Calculated properties

crystal, case, method, remark, quadrupole coupling C_Q of ⁶⁷Zn [MHz], field-gradient asymmetry η
a-In–Ga–Zn–O with cation ratio In:Ga:Zn = 1:1:4, "Zn atom (neighbours O at 1.91, 1.94 and 1.97 Å; H at 1.67 Å; nearest metal Zn at 2.82 Å; 1.67 Å from the defect) at an O vacancy holding two H (charge +2; as one H on metal and a hydroxyl; the missing O was bonded to 1 In and 3 Zn; nearest metals Zn at 1.9 Å, Zn at 2.0 Å, Zn at 2.4 Å, In at 2.6 Å and Ga at 3.1 Å)", LAK on r2SCAN geometries, such values missed their lab check; a learned potential made the glass, 6.7, 0.43